Task: estimate the the study of adsorption in BEEF-vdW (on RPBE's structures) result for the (114) face of ScPd₂Al [I4/mmm, #139] (slab: large).
Answer: BEEF-vdW error estimate for E_ads(H) 0.08 eV, σ(E_ads) of CO from the BEEF-vdW ensemble 0.20 eV and BEEF-vdW ensemble uncertainty in the adsorption energy difference between H and CO 0.19 eV

Task: estimate the r2SCAN result for ThGeTe [I4/mmm, #139].
Answer: theoretical VBM–CBM gap 0.0 eV

Task: estimate the r2SCAN result for Sr-åkermanite (strontium magnesium disilicate).
Answer: mass per unit volume 3.68 g/cc, energy relative to competing phases -18 meV per atom and E_coh per atom 6.12 eV atom⁻¹

Q: What does r2SCAN+U give for Cu₂AuV₃O₁₂ [C2/c, #15]?
A: The mean atomic volume is 15 Å³/atom.

Q: What does PBEsol give for the (110) face of ErRh₃Be₂ [Imma, #74]?
A: The work function is 4.5 eV.

Q: What does HSE06 give for LiLa₂YTa₂O₈F₄ [C2/c, #15]?
A: The theoretical minimum direct band gap is 6.20 eV.

Task: estimate the PBEsol result for Ca2PaB6C6 [Pbam].
Answer: compression modulus 168 GPa

Task: estimate the r2SCAN+U result for Cd2CoTeO6 [P21/c].
Answer: mean atomic volume 12 Å³/atom

Q: What does r2SCAN+rVV10 give for Na₂Sc₃Mg₃B₁₀ [P3m1, #156]?
A: The area-weighted mean surface energy from the Wulff construction is 0.98 J m⁻², the Wulff area fraction of the main facet family is 63 %, the flatness of the Wulff construction is 4.01, the elongation of the equilibrium crystal habit is 1, the ECS sphericity is 0.69 and the nanoparticle formation energy (size 5 nm) is -0.356 eV atom⁻¹.

Task: estimate the HSE06 result for a neutral O vacancy in Cs₄BeGa₃Ti₃O₁₂(AsO₄) [P1, #1] (μ_O at the O-rich limit).
Answer: E_form 1.3 eV

Q: What does r2SCAN+rVV10 give for K₂PbSnIBrCl₄ [P1̄, #2]?
A: The theoretical minimum direct band gap is 2.22 eV.

Task: estimate the r2SCAN result for MgZnAl₂O₅ [P3m1, #156].
Answer: mass per unit volume 4.33 g/cc, energy relative to competing phases 103 meV per atom and E_coh per atom 5.54 eV atom⁻¹

Task: estimate the HSE06 result for Mg₄ZnO₅ [C2/m, #12].
Answer: theoretical VBM–CBM gap 5.5 eV

Task: estimate the r2SCAN result for Na23Nb8O32 [Cm] (remark: the magnetic order is undecided).
Answer: net spin moment 0.0 μ_B/atom

Q: What does r2SCAN give for Na₃CaMg₅Al₃P₈ [P1, #1]?
A: The mean atomic volume is 21 Å³/atom.

Task: estimate the HSE06 result for OsSbAs [Pmn2₁, #31].
Answer: theoretical minimum direct band gap 1.54 eV and theoretical electronic band gap Eg with SOC included 1.01 eV